Calculated properties

InAsO4 (P2/c) was studied in r2SCAN+rVV10, where its formation enthalpy equals -1.6 eV atom⁻¹. As measured, InAsO4 (phase not stated) has a formation enthalpy of -233.8 kcal/mol (298 K).
ThGeSe (P4/nmm) was studied in r2SCAN+rVV10, where its formation enthalpy equals -1.4 eV atom⁻¹.
PtTh2N2 (P-3m1) was studied in DFT-r2SCAN, where its formation enthalpy equals -1.6 eV atom⁻¹.
Within DFT-PBE, Nb3Se2S4 (P-6m2) is found to have a formation enthalpy of -1.0 eV atom⁻¹.
ZnMg3Ca2N4 (P-3m1) was studied in DFT-r2SCAN, where its formation enthalpy equals -0.9 eV atom⁻¹.
ScZrNi2Pb2 (R3m) was studied in DFT-r2SCAN, where its formation enthalpy equals -0.5 eV atom⁻¹.
Within DFT-r2SCAN, Mg2CaN2 (P-3m1) is found to have a formation enthalpy of -1.0 eV atom⁻¹.
Within DFT-PBEsol, Ir2RhTe2Se4 (C2/m) is found to have a formation enthalpy of -0.4 eV atom⁻¹.
Within DFT-r2SCAN, CdP2O6 (I-4) is found to have a formation enthalpy of -2.1 eV atom⁻¹.
ThSi2 (P6/mmm) was studied in r2SCAN+rVV10, where its formation enthalpy equals -0.6 eV atom⁻¹. In the lab, ThSi2 (P6/mmm) shows a formation enthalpy of -174.1 kJ/mol (hexagonal, 298 K).
Within r2SCAN+rVV10, BiIO6 (R3) is found to have a formation enthalpy of -0.4 eV atom⁻¹.
Within DFT-r2SCAN, InAcSi (P-6m2) is found to have a formation enthalpy of -0.5 eV atom⁻¹.